According to HSE06 hybrid DFT, Zn on Nb's site in ferroelectric LiNbO3 [R3c] has a d$_{NN}$(Zn–O) at q = -3 of 2.01 angstrom and a distance of the Zn atom from the lattice site, charge -3 of 0.00 angstrom.

According to DD-RSH-CAM, Te-site Zn (Zn$_\text{Te}$) in α-tellurium dioxide has a d$_{NN}$(Zn–O) at q = 0 of 1.95 angstrom, a distance of the Zn atom from the lattice site, charge 0 of 0.31 angstrom, a d$_{NN}$(Zn–O) at q = -2 of 1.91 angstrom and a distance of the Zn atom from the lattice site, charge -2 of 0.37 angstrom.